Relaxed structures from a DFT study of Cu on In's site at the perfect screw dislocation in InP (F-43m)

They can include metastable forms and reference structures, such as a clean host or a free molecule. Learned potentials proposed many of the starting structures, and made any amorphous part.

The defect in the dipole's cell (CuIn287P288, charge -2), relaxed in r2SCAN:
576
Lattice="22.1075 -20.4519 2.0873 21.4886 20.4519 -2.0897 0 0 16.707" pbc="T T T"
In 31.322 10.631 -1.022
P 14.398 9.727 -0.796
P 28.899 9.833 -0.8
In 14.393 7.173 -0.701
P 26.498 6.423 -0.602
P 21.651 9.804 -0.57
In 16.805 10.598 -0.637
In 24.063 10.673 -0.615
P 16.802 13.152 -0.608
In 26.464 14.104 -0.642
P 19.255 6.375 -0.54
In 21.665 7.245 -0.519
P 24.052 13.234 -0.544
In 19.205 14.027 -0.513
In 19.288 3.822 -0.377
P 19.183 16.579 -0.353
In 21.579 17.463 -0.33
In 17.106 0.405 -0.041
In 24.217 0.448 -0.038
In 42.354 0.417 0.025
P 21.493 20.009 -0.03
P 29.085 -0.326 0.055
In 6.02 0.499 0.106
P 26.778 -3.774 0.416
In 14.701 -3.076 0.414
P 5.918 3.039 0.415
In 37.388 3.735 0.441
In 29.193 -2.846 0.529
In 31.555 0.524 0.52
P 35.008 2.825 0.638
P 12.348 -4.049 0.738
In 8.326 3.855 0.679
In 12.285 -6.57 0.82
P 8.33 6.422 0.783
P 31.626 -7.193 0.86
In 32.551 7.204 0.926
P 10.749 9.788 1.016
P 32.549 9.777 1.03
In 10.747 7.224 1.131
P 9.838 -7.256 1.182
In 34.012 -6.303 1.227
P 30.12 6.454 1.248
In 13.17 10.612 1.244
P 33.95 -3.714 1.323
In 30.144 3.898 1.309
In 27.698 10.69 1.32
P 13.233 2.891 1.382
P 15.619 6.338 1.421
P 27.697 13.258 1.41
P 11.153 -0.614 1.522
In 18.03 7.203 1.532
In 25.291 7.274 1.491
P 18.021 9.761 1.466
P 25.281 9.837 1.462
In 20.43 10.632 1.52
In 15.574 14.017 1.461
P 4.945 -3.786 1.639
In 36.395 -3 1.631
In 7.343 -2.878 1.562
P 27.734 3.018 1.65
In 15.632 3.78 1.587
P 22.878 6.404 1.575
P 20.419 13.189 1.572
In 22.824 14.062 1.564
P 20.498 2.965 1.743
In 22.905 3.844 1.735
P 22.792 16.616 1.739
P 36.214 -0.462 1.981
In 13.462 0.382 2.006
P 18.206 -0.467 2.115
P 25.39 -0.402 2.095
In 20.603 0.419 2.064
In 38.646 0.384 2.088
In 2.38 0.457 2.08
In 27.801 0.459 2.08
P 7.239 -0.355 2.17
P 20.803 -17.485 2.404
In 23.2 -16.598 2.412
P 23.111 -3.831 2.394
In 18.286 -3.017 2.386
P 15.885 -3.896 2.527
In 25.519 -2.937 2.452
P 38.639 2.927 2.501
In 4.716 3.881 2.521
P 23.181 -14.042 2.564
In 18.318 -13.265 2.607
In 25.587 -13.168 2.644
In 20.733 -9.823 2.615
P 20.73 -7.264 2.56
In 23.139 -6.383 2.568
P 15.915 -14.143 2.713
P 18.326 -10.701 2.669
P 25.592 -10.609 2.671
P 28.009 -7.165 2.722
In 15.892 -6.453 2.666
P 30.449 -3.721 2.721
In 11.038 -3.023 2.698
In 28 -9.721 2.813
P 9.554 3.126 2.839
In 33.711 3.69 2.821
In 13.481 -9.869 2.887
P 13.488 -7.309 2.922
In 30.428 -6.283 2.906
P 33.767 6.291 2.953
In 9.486 0.59 3.088
In 31.33 10.655 3.154
P 35.277 -7.287 3.282
In 8.628 -6.338 3.315
P 31.335 2.857 3.287
P 11.985 6.35 3.271
In 11.991 3.779 3.393
In 28.917 7.269 3.371
P 14.382 9.765 3.376
P 28.908 9.838 3.385
P 8.664 -3.761 3.514
In 32.797 -2.851 3.517
In 14.396 7.204 3.475
In 16.798 10.611 3.537
In 26.461 14.093 3.529
P 19.246 6.356 3.638
P 26.497 6.438 3.576
P 21.647 9.793 3.607
In 24.058 10.664 3.563
P 16.789 13.168 3.562
P 24.05 13.224 3.631
P 37.671 -3.884 3.682
P 16.856 2.919 3.724
In 26.524 3.875 3.718
In 21.657 7.233 3.657
In 19.196 14.036 3.663
In 3.703 -2.951 3.774
In 40.066 -3.011 3.828
P 24.114 3.003 3.84
In 19.269 3.798 3.804
P 19.168 16.591 3.823
Cu 31.087 0.734 3.921
In 21.567 17.472 3.851
P 39.989 -0.463 4.1
In 16.902 0.381 4.141
In 24.191 0.453 4.147
P 3.537 -0.416 4.158
P 21.807 -0.443 4.167
P 29.115 -0.308 4.156
In 35.157 0.361 4.231
In 42.378 0.419 4.157
In 5.908 0.457 4.246
P 21.465 20.019 4.155
P 14.46 -0.488 4.252
P 24.425 -17.449 4.48
In 19.555 -16.655 4.515
P 19.498 -3.876 4.484
In 21.9 -2.989 4.461
In 19.517 -6.43 4.644
P 26.745 -3.78 4.589
In 14.635 -3.036 4.589
P 5.944 3.02 4.594
In 37.4 3.768 4.64
P 19.549 -14.093 4.678
P 26.802 -14.017 4.738
In 21.953 -13.213 4.659
P 21.954 -10.654 4.705
In 24.364 -9.775 4.746
P 17.113 -7.309 4.739
P 24.36 -7.219 4.676
In 29.136 -2.816 4.678
P 32.8 -0.473 4.738
In 14.683 -13.311 4.836
In 17.108 -9.869 4.771
In 26.772 -6.33 4.776
P 35.014 2.889 4.843
In 29.21 -13.16 4.925
P 14.707 -10.746 4.928
P 29.21 -10.607 4.917
P 12.194 -3.781 4.888
In 8.326 3.967 4.9
P 31.635 -7.236 5.033
In 12.23 -6.378 4.989
P 8.316 6.499 4.973
In 32.538 7.182 5.075
In 31.631 -9.789 5.15
P 10.751 9.795 5.196
P 32.543 9.759 5.196
In 10.755 7.235 5.306
P 9.832 -7.223 5.364
In 34.077 -6.518 5.38
P 34.134 -4.003 5.428
In 30.163 3.756 5.411
P 30.131 6.357 5.41
In 13.172 10.604 5.456
In 27.686 10.69 5.492
P 13.216 2.828 5.593
P 15.609 6.317 5.592
P 18.017 9.756 5.635
P 25.274 9.83 5.642
P 27.678 13.25 5.591
In 7.365 -2.925 5.713
In 18.021 7.195 5.706
In 25.285 7.268 5.67
In 20.428 10.631 5.693
P 20.421 13.191 5.742
In 15.58 13.998 5.657
In 22.829 14.067 5.736
P 4.953 -3.802 5.81
In 36.485 -3.062 5.801
P 27.724 3.026 5.811
In 15.618 3.751 5.774
P 22.873 6.403 5.754
P 20.499 2.965 5.919
In 22.905 3.846 5.912
P 22.804 16.625 5.907
In 9.462 0.553 6.043
In 27.779 0.471 6.127
P 18.198 -0.48 6.214
P 36.549 -0.528 6.161
In 20.585 0.416 6.209
P 7.122 -0.416 6.299
P 25.379 -0.403 6.267
In 38.877 0.398 6.257
In 2.368 0.455 6.291
In 13.36 0.345 6.439
In 18.269 -3.026 6.545
P 20.801 -17.487 6.572
In 23.197 -16.606 6.581
P 23.108 -3.831 6.582
In 25.515 -2.938 6.633
P 23.181 -14.05 6.738
P 20.729 -7.262 6.744
In 23.139 -6.384 6.748
P 15.871 -3.913 6.659
P 38.678 2.927 6.671
In 4.711 3.878 6.672
In 18.324 -13.254 6.784
In 25.587 -13.174 6.821
P 25.582 -10.619 6.846
In 20.734 -9.82 6.794
In 15.886 -6.47 6.824
P 30.41 -3.799 6.85
P 15.92 -14.12 6.903
P 18.327 -10.693 6.853
P 27.989 -7.203 6.892
In 13.473 -9.88 7.019
In 27.995 -9.756 6.985
P 13.474 -7.317 7.017
P 32.956 -0.633 6.984
P 9.543 2.988 6.969
In 33.726 3.753 7.018
In 30.406 -6.346 7.069
In 11.043 -3.131 7.13
P 33.76 6.333 7.132
In 31.321 10.627 7.325
In 32.847 -3.142 7.425
P 11.969 6.343 7.444
P 35.277 -7.297 7.53
In 8.606 -6.359 7.506
In 11.942 3.778 7.546
In 28.911 7.257 7.5
P 28.9 9.821 7.545
P 11.153 -0.613 7.613
P 31.321 2.975 7.559
P 14.396 9.724 7.554
P 8.613 -3.797 7.728
P 26.497 6.422 7.75
In 14.393 7.17 7.65
In 16.804 10.594 7.716
In 24.061 10.674 7.74
P 16.801 13.149 7.746
In 26.462 14.104 7.711
P 19.254 6.375 7.816
In 21.664 7.245 7.837
P 21.649 9.805 7.785
P 24.05 13.235 7.811
In 19.204 14.025 7.84
P 37.676 -3.905 7.902
In 3.718 -2.938 7.943
P 16.889 2.934 7.908
In 26.532 3.86 7.905
In 40.067 -3.021 8.024
P 24.115 3.002 8.018
In 19.289 3.822 7.982
P 19.185 16.578 8.002
In 21.58 17.463 8.025
In 35.145 0.326 8.145
P 3.62 -0.398 8.337
P 21.766 -0.435 8.344
P 28.892 -0.42 8.296
In 17.109 0.405 8.318
In 24.164 0.454 8.317
P 21.492 20.009 8.328
P 14.775 -0.534 8.406
P 39.999 -0.478 8.353
In 42.375 0.418 8.371
In 6.02 0.498 8.46
In 31.246 0.542 8.501
In 21.88 -2.982 8.637
P 24.417 -17.447 8.657
In 19.58 -16.637 8.692
P 19.475 -3.866 8.658
In 21.962 -13.21 8.833
In 19.505 -6.423 8.822
P 26.748 -3.801 8.764
In 14.701 -3.077 8.768
P 5.917 3.037 8.77
In 37.397 3.737 8.799
P 19.558 -14.083 8.853
P 26.804 -14.017 8.916
P 21.957 -10.654 8.881
In 17.099 -9.857 8.95
In 24.366 -9.78 8.924
P 17.096 -7.294 8.919
P 24.359 -7.225 8.854
In 29.168 -2.919 8.863
In 14.683 -13.274 9.016
In 26.771 -6.35 8.952
P 35.002 2.819 8.982
In 8.325 3.852 9.033
In 29.206 -13.143 9.135
P 14.684 -10.703 9.106
P 29.212 -10.591 9.108
P 12.348 -4.051 9.092
P 8.329 6.418 9.138
P 31.632 -7.222 9.213
In 12.284 -6.572 9.172
In 31.64 -9.782 9.335
In 32.555 7.213 9.271
P 10.748 9.78 9.376
P 32.55 9.783 9.381
P 9.837 -7.259 9.534
In 10.746 7.218 9.487
In 34.039 -6.391 9.574
P 34.02 -3.816 9.642
P 30.117 6.483 9.591
In 13.173 10.591 9.606
P 13.232 2.891 9.736
In 30.141 3.943 9.65
In 27.7 10.685 9.664
P 15.616 6.341 9.777
In 25.294 7.271 9.844
P 18.018 9.762 9.822
P 25.282 9.834 9.815
P 27.698 13.255 9.76
In 15.576 14.006 9.821
In 7.341 -2.879 9.916
P 11.153 -0.614 9.875
In 15.631 3.782 9.942
P 22.88 6.404 9.931
In 18.028 7.205 9.887
In 20.427 10.634 9.875
P 20.415 13.191 9.929
In 22.821 14.063 9.919
P 4.943 -3.786 9.994
In 36.444 -3.032 9.977
P 27.751 3.012 9.991
P 20.505 2.966 10.102
In 22.912 3.845 10.096
P 22.788 16.617 10.097
P 36.286 -0.489 10.316
P 25.345 -0.414 10.442
In 13.462 0.382 10.361
In 20.607 0.422 10.438
In 27.73 0.447 10.374
In 38.706 0.382 10.429
In 2.379 0.456 10.436
P 18.209 -0.465 10.477
P 7.237 -0.356 10.526
P 23.105 -3.834 10.748
In 18.287 -3.016 10.745
P 20.806 -17.485 10.755
In 23.203 -16.598 10.765
In 25.514 -2.949 10.807
P 23.18 -14.043 10.917
P 20.727 -7.267 10.913
In 23.135 -6.386 10.922
P 15.886 -3.894 10.883
P 38.648 2.922 10.853
In 4.716 3.88 10.875
In 18.32 -13.267 10.959
In 25.586 -13.172 10.998
P 18.324 -10.703 11.022
P 25.587 -10.613 11.025
In 20.732 -9.825 10.968
In 15.893 -6.452 11.021
P 15.913 -14.144 11.064
P 28.002 -7.179 11.074
P 30.459 -3.76 11.054
In 11.038 -3.023 11.051
In 13.483 -9.865 11.24
In 27.996 -9.733 11.167
P 9.553 3.125 11.193
In 33.785 3.752 11.187
P 13.489 -7.306 11.276
In 30.425 -6.321 11.256
P 33.783 6.332 11.307
In 9.485 0.589 11.442
In 31.311 0.572 11.404
In 31.332 10.661 11.507
P 11.984 6.35 11.628
P 35.282 -7.311 11.656
In 8.628 -6.339 11.666
P 31.354 3.109 11.719
In 11.989 3.779 11.749
In 28.914 7.282 11.728
P 14.38 9.766 11.745
P 28.909 9.847 11.736
In 32.864 -3.031 11.798
In 14.394 7.204 11.834
P 8.664 -3.761 11.866
P 26.503 6.429 11.929
In 16.796 10.612 11.895
In 24.06 10.664 11.916
P 16.785 13.168 11.927
In 26.462 14.09 11.88
P 19.246 6.358 11.992
In 21.657 7.235 12.011
P 21.648 9.794 11.96
P 24.051 13.223 11.984
In 19.192 14.038 12.021
P 37.676 -3.896 12.051
In 3.7 -2.951 12.13
P 16.857 2.921 12.078
In 26.546 3.866 12.075
In 40.069 -3.015 12.187
P 24.134 3.002 12.198
In 19.269 3.8 12.16
P 19.159 16.592 12.189
In 21.559 17.473 12.21
P 29.076 -0.333 12.446
P 39.987 -0.468 12.471
P 3.534 -0.416 12.516
P 21.839 -0.435 12.535
In 16.902 0.383 12.499
In 42.375 0.418 12.519
In 24.234 0.456 12.541
P 21.457 20.02 12.518
P 14.461 -0.486 12.607
In 35.28 0.367 12.568
In 5.905 0.457 12.602
P 24.425 -17.449 12.834
P 19.506 -3.87 12.84
In 21.909 -2.983 12.822
In 19.562 -16.652 12.867
P 26.759 -3.772 12.938
In 14.636 -3.033 12.944
P 32.981 -0.663 12.879
P 5.943 3.02 12.949
P 19.551 -14.091 13.031
In 21.956 -13.21 13.012
P 24.364 -7.213 13.029
In 19.523 -6.424 13
In 29.17 -2.856 13.024
In 37.412 3.767 13
P 26.801 -14.017 13.092
P 21.956 -10.65 13.058
In 17.117 -9.861 13.126
In 24.366 -9.771 13.1
P 17.119 -7.302 13.093
In 26.776 -6.326 13.129
In 14.706 -13.291 13.191
P 12.195 -3.778 13.242
P 35.024 2.879 13.204
In 29.209 -13.161 13.28
P 14.714 -10.731 13.283
P 29.208 -10.609 13.273
In 12.231 -6.375 13.342
In 8.325 3.968 13.255
P 8.316 6.501 13.328
P 31.63 -7.238 13.395
In 32.548 7.204 13.445
In 31.627 -9.791 13.508
P 10.749 9.801 13.555
P 32.548 9.776 13.55
P 9.833 -7.219 13.717
In 10.754 7.24 13.662
In 34.078 -6.539 13.756
P 34.127 -4.033 13.817
P 30.131 6.413 13.78
In 13.168 10.616 13.824
In 27.687 10.69 13.848
P 13.215 2.829 13.947
In 30.165 3.836 13.908
P 15.61 6.317 13.948
P 27.679 13.25 13.944
In 25.289 7.264 14.024
P 18.018 9.757 13.99
P 25.276 9.827 13.993
In 20.429 10.632 14.047
In 15.57 14.008 14.018
In 7.365 -2.925 14.066
In 15.617 3.752 14.127
P 22.876 6.403 14.105
In 18.022 7.197 14.06
P 20.422 13.191 14.096
In 22.83 14.068 14.089
P 4.954 -3.804 14.162
In 36.471 -3.054 14.157
P 27.743 3.033 14.18
P 20.504 2.965 14.27
In 22.911 3.846 14.264
P 22.805 16.625 14.26
In 9.461 0.553 14.396
P 18.208 -0.477 14.568
P 36.512 -0.532 14.585
P 25.499 -0.377 14.634
In 20.599 0.417 14.569
In 38.845 0.383 14.628
In 2.362 0.456 14.648
In 27.947 0.499 14.584
P 7.122 -0.417 14.652
In 13.357 0.346 14.792
P 20.802 -17.487 14.926
In 23.198 -16.604 14.935
P 23.135 -3.816 14.935
In 18.275 -3.022 14.9
P 15.876 -3.908 15.013
In 25.546 -2.918 14.996
P 38.682 2.92 15.028
In 4.711 3.881 15.026
P 23.182 -14.047 15.092
In 18.331 -13.251 15.141
In 20.741 -9.813 15.15
P 20.741 -7.254 15.098
In 23.151 -6.371 15.104
In 25.588 -13.169 15.175
P 18.334 -10.689 15.207
P 25.585 -10.613 15.2
P 27.993 -7.19 15.245
In 15.891 -6.464 15.179
P 30.413 -3.763 15.212
P 32.841 -0.526 15.155
P 15.927 -14.12 15.257
In 27.997 -9.745 15.339
P 9.543 2.989 15.323
In 13.48 -9.87 15.376
P 13.478 -7.308 15.371
In 30.406 -6.312 15.423
In 33.706 3.766 15.407
In 11.043 -3.13 15.484
P 33.771 6.346 15.489
In 32.846 -3.003 15.758
P 11.97 6.344 15.798
P 35.265 -7.284 15.917
In 8.607 -6.358 15.86
P 31.347 2.927 15.945
In 11.941 3.779 15.899
In 28.91 7.271 15.885
P 11.151 -0.613 15.967
P 8.614 -3.797 16.081
P 37.65 -3.896 16.272
In 3.718 -2.938 16.295
P 16.889 2.934 16.258
In 26.527 3.86 16.272
In 40.043 -3.017 16.387
P 24.114 2.998 16.369
In 34.949 0.313 16.538
P 39.975 -0.476 16.727
P 3.621 -0.398 16.689
P 21.802 -0.429 16.693
P 14.773 -0.533 16.756
P 24.416 -17.445 17.012
In 19.579 -16.639 17.046
P 19.486 -3.861 17.01
In 21.893 -2.976 16.989
P 19.561 -14.083 17.209
In 21.964 -13.207 17.187
P 21.963 -10.649 17.236
P 24.372 -7.213 17.209
In 19.512 -6.418 17.175
P 26.806 -14.013 17.269
In 17.104 -9.852 17.304
In 24.371 -9.769 17.279
P 17.102 -7.289 17.272
In 26.784 -6.324 17.306
In 14.692 -13.267 17.373
In 29.207 -13.134 17.488
P 14.691 -10.696 17.46
P 29.216 -10.581 17.461
In 31.64 -9.757 17.688
